Y<sub>6</sub>SbAs<sub>3</sub>P<sub>2</sub> (C2/m) by DFT-r2SCAN -> NN Y–As separation 2.85 Å, NN Y–P separation 2.85 Å, NN Y–Sb separation 3.00 Å
Tl<sub>2</sub>Ag<sub>2</sub>ZrSe<sub>4</sub> (C2/m) by r²SCAN+rVV10 -> NN Ag–Se separation 2.59 Å, NN Zr–Se separation 2.75 Å, NN Tl–Se separation 3.24 Å
SrPd3Au9 (C2/m) by DFT-r2SCAN -> NN Pd–Au separation 2.70 Å, shortest Au–Au distance 2.72 Å, NN Sr–Au separation 3.20 Å
VW<sub>4</sub>Si<sub>3</sub> (I4/mcm) by DFT-r2SCAN -> shortest Si–Si distance 2.41 Å, shortest V–V distance 2.41 Å, NN V–Si separation 2.52 Å, NN W–Si separation 2.55 Å
Ba<sub>7</sub>Ga<sub>10</sub> (R-3m) by DFT-r2SCAN -> shortest Ga–Ga distance 2.66 Å, NN Ba–Ga separation 3.46 Å
BaLaAl (Imm2) by DFT-r2SCAN -> shortest Al–Al distance 2.69 Å, NN La–Al separation 3.25 Å, NN Ba–La separation 3.57 Å, NN Ba–Al separation 3.61 Å
Pd<sub>3</sub>Sb (Pmmn) by DFT-r2SCAN -> NN Pd–Sb separation 2.78 Å, shortest Pd–Pd distance 2.81 Å
Ti<sub>3</sub>GeN (Cmcm) by DFT-r2SCAN -> NN Ti–N separation 2.08 Å, NN Ti–Ge separation 2.60 Å
Cu<sub>6</sub>Zn<sub>8</sub>Ga (R-3) by DFT-r2SCAN -> NN Cu–Ga separation 2.44 Å, NN Cu–Zn separation 2.44 Å
MgCoRh2C (P4/mmm) by DFT-r2SCAN -> NN Co–C separation 1.90 Å, NN Rh–C separation 2.02 Å, NN Mg–Rh separation 2.77 Å
BiCuF<sub>5</sub> (C2/c) by DFT-r2SCAN -> NN Cu–F separation 1.87 Å, NN Bi–F separation 2.22 Å
SrZrPt<sub>2</sub> (P4/mmm) by DFT-r2SCAN -> NN Zr–Pt separation 2.82 Å, NN Sr–Pt separation 3.32 Å
TlIrO<sub>3</sub> (R-3) by r²SCAN+rVV10 -> NN Ir–O separation 1.96 Å, NN Tl–O separation 2.49 Å
Cu<sub>3</sub>Ag (I4/mmm) by DFT-r2SCAN -> NN Cu–Ag separation 2.63 Å, shortest Cu–Cu distance 2.63 Å
CdNiRhF<sub>6</sub> (P-31c) by r²SCAN+U -> NN Ni–F separation 2.01 Å, NN Rh–F separation 2.14 Å, NN Cd–F separation 2.25 Å
NH4La(C2O4)(SO4)·H2O (P21/c) by r²SCAN+rVV10 -> NN H–O separation 0.98 Å, NN N–H separation 1.02 Å, NN C–O separation 1.25 Å, NN S–O separation 1.47 Å, NN La–O separation 2.45 Å
PbCeOS2 (P4/nmm) by DFT-r2SCAN -> NN Ce–O separation 2.34 Å, NN Pb–S separation 2.74 Å
Fr<sub>2</sub>YInBr<sub>6</sub> (Fm-3m) by r²SCAN+rVV10 -> NN Y–Br separation 2.77 Å, NN In–Br separation 3.09 Å, NN Fr–Br separation 4.15 Å
V<sub>5</sub>MoFe<sub>4</sub> (P4/mmm) by DFT-r2SCAN -> NN V–Fe separation 2.56 Å, NN V–Mo separation 2.60 Å
Au3GeBi (Imma) by DFT-r2SCAN -> NN Au–Ge separation 2.50 Å, NN Au–Bi separation 3.09 Å
Na2CePa2Se6 (C2/m) by r²SCAN+rVV10 -> NN Pa–Se separation 2.89 Å, NN Ce–Se separation 2.98 Å, NN Na–Se separation 3.00 Å
FeNi<sub>5</sub>Al<sub>2</sub> (Pbam) by DFT-r2SCAN -> NN Fe–Ni separation 2.42 Å, NN Ni–Al separation 2.45 Å
TiPd<sub>9</sub>Cu<sub>2</sub> (P4/mmm) by DFT-r2SCAN -> NN Pd–Cu separation 2.69 Å, shortest Pd–Pd distance 2.72 Å, NN Ti–Pd separation 2.72 Å
CsAgPb<sub>2</sub>F<sub>8</sub> (P2/m) by DFT-r2SCAN -> NN Ag–F separation 2.05 Å, NN Pb–F separation 2.28 Å, NN Cs–F separation 3.08 Å
La2CoZnSb (P4/mmm) by r²SCAN+rVV10 -> NN Co–Zn separation 2.32 Å, NN La–Co separation 2.59 Å, NN La–Sb separation 3.48 Å
CsAlP2Se2S5 (C2) by r²SCAN+rVV10 -> NN P–S separation 2.02 Å, NN P–Se separation 2.17 Å, NN Al–S separation 2.39 Å, NN Cs–S separation 3.53 Å
KMo<sub>2</sub>Br<sub>11</sub> (P-1) by r²SCAN+U+rVV10 -> NN Mo–Br separation 2.42 Å, NN K–Br separation 3.38 Å
BaCaF (P4/nmm) by r²SCAN+rVV10 -> NN Ca–F separation 2.34 Å, shortest Ba–Ba distance 3.94 Å
Ge2OF2 (C2/m) by r²SCAN+rVV10 -> NN Ge–O separation 1.90 Å, NN Ge–F separation 1.91 Å
ZrRhZn (Cmcm) by DFT-r2SCAN -> shortest Zn–Zn distance 2.61 Å, NN Rh–Zn separation 2.64 Å, NN Zr–Rh separation 2.74 Å
Rb<sub>2</sub>Pa<sub>2</sub>Te<sub>5</sub> (Cmce) by r²SCAN+rVV10 -> NN Pa–Te separation 3.13 Å, NN Rb–Te separation 3.62 Å
SrAg<sub>2</sub>GeSe<sub>2</sub>S<sub>2</sub> (C2) by DFT-r2SCAN -> NN Ge–S separation 2.22 Å, NN Ge–Se separation 2.36 Å, NN Ag–S separation 2.53 Å, NN Ag–Se separation 2.57 Å, NN Sr–S separation 3.16 Å